Simulation summary

clean W(110), H2O adsorbed on a full inhibitor layer of octylphosphonic acid (bound by OctPO3H2 → PC8H18O3* + ½ H2; 5.4 per nm²), 1.48 nm² supercell, gas pressure 10 Pa by transition-state theory on r2SCAN+rVV10 (remark: this method missed its lab check on layers' densities and losses) -> log10(θ) at adsorption-desorption equilibrium for the intact molecule, 250 °C, reactions ignored -7.7
amorphous HfO2 with 6.7 OH per nm², HfCl4 adsorbed on a full inhibitor layer of HCOOH (bound by HCOOH + OH* → CHO2* + H2O; 6.7 per nm²), 1.19 nm² cell, gas at 10 Pa by transition-state theory on rev-vdW-DF2//r2SCAN+rVV10 (remark: not checked against measurements; one patch of a glass that a learned potential made; with estimated vibrations) -> log10(θ) at adsorption-desorption equilibrium for the intact molecule, 250 °C, reactions ignored -5.6